Simulation summary

PBE+D3(BJ) run on Sn2GeTe5Se, 2D sheet (remark: doubtful) finished: electron work function = 5.1 eV
optB88-vdW run on (110) intermetallic YHg surface in Pm-3m, #221, 7.8 Å thick film finished: electron work function = 3.9 eV
PBEsol run on (110) intermetallic NiAg surface in Pm-3m, #221, 17.0 Å thick film finished: electron work function = 4.8 eV
PBEsol run on (001) intermetallic MnAu2 surface in I4/mmm, #139, 8.6 Å thick film finished: electron work function = 4.9 eV
PBE run on titanium molybdenum nitride TiMoN2 in P-6m2, #187, (11-20) face, 8.6 Å thick film finished: electron work function = 4.1 eV
rev-vdW-DF2 run on GeBiSbTe4 in R3m, #160, 2D sheet, thickness of 2 layers (remark: doubtful) finished: electron work function = 5.4 eV
PBEsol run on iron antimonide FeSb2, thin film exposing the (010) face, around 13 angstroms thick, outermost antimony swapped out for tin (remark: doubtful) finished: electron work function = 4.1 eV
PBE run on lanthanum ruthenium phosphide LaRu2P2 in I4/mmm, #139, (101) face, 3.8 Å thick film finished: electron work function = 4.3 eV
PBEsol run on (100) ordered W0.5Mo0.5Si2 surface in C2/m, #12, 7.8 Å thick film finished: electron work function = 4.5 eV
PBE run on YSc2N3 in P-3m1, (10-10) surface, 11.3 Å film finished: electron work function = 3.6 eV
LDA run on (001) C54 TiSi2 surface, 4.3 Å thick film finished: electron work function = 4.2 eV [measured: TiSi2 (Fddd): work function = 3.95 eV]
PBE run on WRuO4 in Cmmm, (100) surface, 13.6 Å film finished: electron work function = 5.6 eV